DFT results

Within r2SCAN+D3(BJ), a neutral O vacancy (5-fold site) in Ba2CuZnO4 (P4/mmm) (32-atom cell) is found to have a D(E) averaged from about 0.4 eV below to about 0.4 eV above EF of 0.100 states/eV per atom.
Within SOGGA, rhombohedral Ir₃Zn₂ (R3̄m) is found to have a D(E) averaged from about 0.2 eV below to about 0.2 eV above EF of 0.634 states/eV per atom.
Within PBEsol, As substituting for S (As_{S}) (site 1 of 4) in monoclinic CsCrP₂S₇ (C2) (1 in every 28 substituted) is found to have a substitution energy of 1.53 eV.
Within HISS, Pd substituting for Fe in FeIr3 (P4/mmm) (1 in 8) is found to have a D(E) averaged from about 0.4 eV below to about 0.4 eV above EF of 0.624 states/eV per atom, a spin polarization ratio near the Fermi energy of -1.21 % and a maximum atom-resolved spin moment of 3.765 μ_B.
A (110) film of Co2PtAl3 (about 8 Å thick (on the ordered crystal's own axes), with Ru for the outermost Al) was studied in HSE06, where its computed Eg equals 0.00 eV.
Within HSE03, the (010) surface of Nb2Mo3Si10 (Fmmm) (8.0 Å film) is found to have a computed Eg of 0.00 eV.
monoclinic La₃Ru₂Cu₄ (C2/m) was studied in PBEsol, where its enthalpy of formation equals -0.06 eV atom⁻¹.
Within PET-OMat-S (machine-learned potential), tetragonal ZrZnGa₂ (P4/mmm) is found to have a volume per atom of 16.9 A^3/atom.
Within PBEsol, La substituting for Sc (La_{Sc}) (9-fold site) in monoclinic Sc₆Ru₅Sn (C2/m) (1 in every 12 substituted) is found to have a D(E) averaged from about 0.4 eV below to about 0.4 eV above EF of 0.456 states/eV per atom.
tetragonal Au₈Sn (I4/mmm) was studied in PBEsol, where its computed Eg equals 0.00 eV.
Within HSE06, eta-AuSn₄(010) (Ccce) (11.8 Å thick layer) (remark: doubtful: it includes the strain energy of another functional's geometry) is found to have a surface energy per unit area of 0.40 J m⁻².
Within PBEsol, tetragonal MgVGe(100) (P4/nmm) (5.7 Å thick layer) is found to have an electron work function of 4.16 eV.